Simulation summary

compound  symmetry  functional  onset of direct absorption at 1 per μm [eV]  calculated onset above band gap [eV]  onset of direct absorption at 10 per μm [eV]  direct absorption at 589 nm [per μm]  efficiency of an ideal solar cell 0.5 μm thick by direct absorption [%]
Rb5KH6  C2/m  r2SCAN+rVV10 shifted to the HSE06 gap  3.97  0.00  4.15  0.00  0.0
peretaite (CaSb4O4(SO4)2(OH)2·2H2O)  -  r2SCAN+rVV10 shifted to the HSE06 gap  5.17  0.22  5.36  0.00  0.0
cesium magnesium bromide  P63/mmc  r2SCAN+rVV10 shifted to the HSE06 gap  5.75  0.28  6.52  0.00  0.0
Gd3GaO6  Cmc21  r2SCAN shifted to the HSE06 gap  5.55  0.26  6.13  0.00  0.0
Ba2NbN3  Cmce  r2SCAN shifted to the HSE06 gap  3.07  0.16  3.38  0.00  4.6
GeClF3  P21  r2SCAN+rVV10 shifted to the HSE06 gap  6.34  0.05  7.65  0.00  0.0
MgBe2H6  Ibam  r2SCAN shifted to the HSE06 gap  6.39  0.11  7.20  0.00  0.0
germylrubidium  P21/m  r2SCAN shifted to the HSE06 gap  3.32  0.15  3.49  0.00  2.0